{"compound": "4H-carborundum", "system": "substitutional Cd impurity at the Si site, 4H polytype, charge -1, spin 1/2, on the hexagonal site of Si, about C1 symmetry", "method": "r²SCAN on HSE06 geometries", "net spin on all the C atoms [electrons]": 0.89, "net spin on all the Cd atoms [electrons]": 0.08, "net spin on all the Si atoms [electrons]": 0.04}